Calculated properties

Formula, Symmetry, System, Functional, Remark, Result
beta-silicon nitride, P6_3/m, "complex formed by antisite Si on the N sublattice and Mg incorporated on the Si sublattice, charge 0, spin 1/2, on the N site with 3 Si at a mean 1.73 Å, about Cs symmetry, nucleus: Si with 3 N at 1.75 to 1.76 Å, with the most spin", HSE06, -, Voronoi spin population of the atom 0.274 electrons; s contribution to the site's PAW-sphere spin magnetisation 0.068 electrons; p-projected spin magnetization within the atom's PAW sphere 0.094 electrons; d-projected spin magnetization within the atom's PAW sphere 0.008 electrons
HfZrO4, Pc, "Sc on Hf's site next to Sc on Hf's site, polar orthorhombic phase, Hf and Zr in alternate (001) planes, charge -1, spin 1/2, about C1 symmetry, nucleus: Sc with 7 O at 2.11 to 2.31 Å, part of the defect, 2.15 Å from the atom with the most spin", PBEsol on HSE06 geometries, this charge is never the stable one, Voronoi spin population of the atom -0.011 electrons
4H-silicon carbide, P6_3mc, "complex formed by O incorporated on the C sublattice and Ge incorporated on the Si sublattice, 4H polytype, charge +1, spin 1/2, on the hexagonal site of C and the quasi-cubic site of Si, about Cs symmetry, nucleus: Si with 4 C at 1.87 to 1.89 Å, 2.96 Å from the atom with the most spin, mean of 2 alike", HSE06, -, Voronoi spin population of the atom 0.025 electrons; s contribution to the site's PAW-sphere spin magnetisation 0.004 electrons; p-projected spin magnetization within the atom's PAW sphere 0.004 electrons; d-projected spin magnetization within the atom's PAW sphere 0.006 electrons
m-hafnia, -, "complex formed by Ta incorporated on the Hf sublattice and Sc incorporated on the Hf sublattice, charge +1, spin 1/2, about C1 symmetry, nucleus: Ta with 7 O at 1.94 to 2.23 Å, part of the defect, 5.35 Å from the atom with the most spin", DD-PBE0 on HSE06 geometries, -, Voronoi spin population of the atom 0.000 electrons
zincblende gallium(III) arsenide, -, "complex formed by Te incorporated on the As sublattice and antisite As on the Ga sublattice, charge 0, spin 1/2, about C3v symmetry, nucleus: Te with 3 Ga at 2.63 Å, part of the defect, 3.43 Å from the atom with the most spin", HSE06, -, Voronoi spin population of the atom 0.021 electrons; s contribution to the site's PAW-sphere spin magnetisation 0.001 electrons; p-projected spin magnetization within the atom's PAW sphere 0.008 electrons; d-projected spin magnetization within the atom's PAW sphere 0.002 electrons
cubic yttria, Ia-3, "complex formed by Zr incorporated on the Y sublattice and Al incorporated on the Y sublattice, charge 0, spin 1/2, on the Y site with 6 O at a mean 2.28 Å and the Y site with 6 O at a mean 2.28 Å, about C1 symmetry, nucleus: Y with 6 O at 2.26 to 2.34 Å, 3.85 Å from the atom with the most spin", r2SCAN on HSE06 geometries, -, Voronoi spin population of the atom 0.086 electrons
silicon-I, -, "substitutional S atom, charge +1, spin 1/2, about Td symmetry, nucleus: Si with 4 Si at 2.34 to 2.37 Å, 2.34 Å from the atom with the most spin, mean of 12 alike", HSE06, -, Voronoi spin population of the atom 0.009 electrons; s contribution to the site's PAW-sphere spin magnetisation -0.001 electrons; p-projected spin magnetization within the atom's PAW sphere -0.002 electrons; d-projected spin magnetization within the atom's PAW sphere 0.002 electrons
wurtzite GaN, P63mc, "F on N's site next to Mg on Ga's site, charge 0, spin 1/2, about C1 symmetry, nucleus: F with 1 Mg at 1.99 Å and 2 Ga at 2.02 to 2.03 Å, part of the defect, 2.69 Å from the atom with the most spin", r2SCAN on HSE06 geometries, this charge is never the stable one, Voronoi spin population of the atom 0.121 electrons